Simulation summary

compound, space group, case, theory, change in volume [%]
HfV8Mo2W, P3m1, at 2.5 GPa, r2SCAN, -1.145
AlSrB₂O₆, "R-3, #148", at 8 GPa, r2SCAN, -6.863
Rh₈V, "I4/mmm, #139", at 3 GPa, r2SCAN, -1.053
germanium diselenide, "I-42d, #122", at 2 GPa, HSE06, -9.273
ZnHg₃Mg₂S₆, "P3m1, #156", at 0.5 GPa, HSE06, -0.808
ZnAg₂IrSc₄, "R-3m, #166", at 12 GPa, r2SCAN, -9.063
PbRu2S6, P-31m, at 2 GPa, r2SCAN, -2.018
Sn₂InPd₃, "P-6m2, #187", at 4 GPa, r2SCAN, -3.196